DFT results

Formula & Symmetry & System & Theory & Result \\
\hline
Mn2SSe2 & - & nanosheet & rVV10 & calculated electronic band gap 0.0 eV \\
Co3Ni & C2/m & - & PBEsol & average distance from Co to its 12 nearest neighbors 2.446 Å \\